We ran r2SCAN on Ti7V2Sn2C8 (space group P-3m1) (face: (0 1 7)) and found that its surface energy γ of the (017) face with its energetically favored termination is 1.40 J m⁻² and its work function of the most stable (017) termination is 4.26 eV.